First-principles data

compound & symmetry & case & functional & remark & electron affinity [eV] & lab value \\
\hline
BiSbSe$_{3}$ & R3m, No. 160 & freestanding sheet, 1L & LDA & - & 5.12 & - \\
α-cristobalite SiO$_{2}$ & - & (100) surface, 5.1 Å thick film & PBE & - & 2.93 & SiO2 (amorphous): electron affinity = 0.9 eV (298 K) \\
Al$_{4}$GeO$_{8}$ & C2/m, No. 12 & (001) surface, 7.6 Å thick film & vdW-DF-cx & - & 4.99 & - \\
rhombohedral BiI$_{3}$ & R$\bar{3}$, No. 148 & freestanding sheet, layer count 2 & PBEsol+D3(BJ) & - & 3.77 & - \\
GeSb2SeTe3 & R3m & sheet, 1 layer & LDA & doubtful & 4.32 & - \\
TiO$_{2}$(B) & - & (001) surface, 6.3 Å thick film & PW91 & - & 4.18 & TiO2 (phase not stated): electron affinity = 4.1 eV (from conduction band minimum versus vacuum) \\
MgInAlO4 & R3m & (11-20) surface, 8.2 Å film & PBEsol & - & 3.87 & - \\
NbVO$_{5}$ (niobium vanadium oxide) & Cm, No. 8 & (010) surface, 7.4 Å thick film & LDA & - & 5.36 & - \\